[r2SCAN] Pd₉InAl₂ (space group P4/mmm): volume = 15 Å³ per atom
[r²SCAN+rVV10] ZnIBr (space group Ima2): volume = 34 Å³ per atom
[r2SCAN] Sr₂CeHfO₆ (space group P2₁/c): volume = 15 Å³ per atom
[r²SCAN+rVV10] AlOBr (space group Pca21): volume = 20 Å³ per atom
[r2SCAN] Mg₂InN (space group R3̄m): volume = 17 Å³ per atom
[r²SCAN+rVV10] CaLa₂MgN (space group P4/mmm): volume = 27 Å³ per atom
[r2SCAN] ScNi12B6 (space group R-3m): volume = 10 Å³ per atom
[r2SCAN] V₂WRh₉ (space group R3̄m): volume = 14 Å³ per atom